Simulation summary

Ga for Si in plane 3 (site 1, with 4 Si as neighbours) at a contact of amorphous Ti0.50Si0.50 on Si, sample 11
functional: a tunnelling model on HSE06+SOC
log10 of the contact resistivity in Ω cm²: -8.85

S for Ge in the film (site 7, with 4 Ti and 1 Ge as neighbours) at a contact of amorphous Ti0.50Ge0.50 on Ge, sample 2
functional: r2SCAN
volume added by the dopant: -1.46 Å³
energy left once the dopant is taken out: 0.00031 eV
volume change left once the dopant is taken out, in size: 0.037 Å³

As for Si in plane 4 (site 2, with 4 Si as neighbours) at a contact of amorphous Co0.50Si0.50 on Si, sample 2
functional: HSE06+SOC
segregation energy from the bulk: -0.76 eV
shift of the electron barrier: -1.06 eV

Σ9(221) interface in a bicrystal of copper
functional: r2SCAN
excess volume: 0.297 Å
specific resistance: 0.254 fΩ m²